First-principles data

crystal  symmetry  case  theory  remark  result  observed
W3Al5  Pmmm  in the unit cell of Nb3Al5  TPSS  -  density of electronic states g(E) within roughly 0.2 eV on either side of the Fermi level 0.708 states/eV per atom  -
BaMgCdGe2  F222  -  HISS  -  atomic volume 24.6 Å³ per atom  -
BeAg2GeSe4  I-4  -  GGA-PBEsol  -  lowest Γ-point phonon frequency excluding acoustic modes (imaginary reported as negative) 24.33 1/cm  -
AlB4N5  I-4m2  +2% uniaxial strain along [110], other dimensions held  HSE  -  computed energy band gap 4.59 eV  -
delta-GaSe  P63mc  -  rVV10  -  lowest Γ-point phonon frequency excluding acoustic modes (imaginary reported as negative) 12.20 1/cm  -
BeZn2STe2  P63mc  +1.5% equibiaxial strain in (11-20)  HSE  -  length of lattice vector a 4.089 Å; lattice parameter c 20.29 Å; crystal density 4.886 g/cm^3; average nearest-neighbor distance 2.391 Å; shortest Te nearest-neighbour distance 2.493 Å; first-shell Te bond distance (max.) 2.679 Å  -
Mg2PbO4  Fd-3m  -  GGA-PBEsol  -  atomic volume 12.0 Å³ per atom  -
TaNbCo3Ag  R3m  -  SevenNet-l3i5 (machine-learned potential)  -  elastic tensor component C44 25.97 GPa; Voigt-Reuss-Hill Poisson ratio ν_VRH 0.373; polycrystalline longitudinal sound velocity 4.414 km s⁻¹; shear sound speed (polycrystalline) 1.986 km s⁻¹; Debye temperature from elastic constants 274.8 K  -
GaB3P4  Cm  -  r²SCAN  -  crystal density 3.438 g/cm^3; average nearest-neighbor distance 2.020 Å; length of lattice vector a 12.57 Å; b lattice parameter 3.335 Å; lattice parameter c 5.856 Å; conventional-cell β 117.2 deg  -
K2AsBr5  C2  -  r2SCAN+D3(BJ)  doubtful  reciprocal of the direction-averaged inverse hole effective mass 1.805 m₀  -
Rh3NiGa2  P-3m1  under +0.75% shear between [0001] and [11-20]  r²SCAN  -  computed energy band gap 0.00 eV  -
B4P3Sb  Amm2  -  PET-MAD-S 1.6 (machine-learned potential)  -  atomic volume 13.1 Å³ per atom  -
PtNiCuRu  Pmmm  -  WC  doubtful: it includes the strain energy of another functional's geometry  enthalpy of mixing ΔH_mix from the P4/mmm end members PtNiCu2 and PtNiRu2 134.2 meV/atom  -
CuAl2Se3Br  Cm  -  GGA-PBEsol  without LO-TO splitting  highest optical phonon frequency at Γ 398 1/cm  -
SiC  P42/mnm  -3% uniaxial deformation along [100]  PBE0  -  computed minimum direct band gap 4.233 eV  unstrained SiC (cubic, F-43m): smallest direct gap = 6.0 eV (300 K)
Sc3RuAg2  P4/mmm  +2% uniaxial deformation along [001]  GGA-PBEsol  -  density of electronic states g(E) within roughly 0.2 eV on either side of the Fermi level 0.732 states/eV per atom; energy difference ΔE with respect to the unstrained lattice 2.038 meV/atom; axial stress under uniaxial loading (tensile positive) 1.442 GPa  -